Simulation summary

Q: What does r2SCAN meta-GGA give for Hf₄ZnGa (space group #97)?
A: The atomic volume is 19.4 A^3/atom.

Q: What does r2SCAN meta-GGA give for BeZn₂Ge₃As₆ (space group #5)?
A: The atomic volume is 21.5 A^3/atom.